DFT results

We ran RPBE//r2SCAN+rVV10 on the reaction Si* + TiF4(g) → [1 Ti in Si's place]* + SiF4(g) at a top Si atom (originally bonded to 4 O) on amorphous SiO2 with 1.4 free OH per nm² (1.45 nm² cell) (remark: not checked against measurements; one patch of a glass that a learned potential made; the site is in a strained three-membered ring; the surface is metastable, as it has a lower form) and found that its reaction energy of the conversion is -0.16 eV.
When the reaction Co* + TiF4(g) → [1 Ti in Co's place, with 2 F adsorbed]* + CoF2(g) at a top Co atom (originally bonded to 5 O) on bare CoO(100) (1.42 nm² cell) is calculated with rev-vdW-DF2//r2SCAN+rVV10 (remark: not checked against measurements; its electronic state is in doubt), the reaction energy of the conversion is 1.13 eV.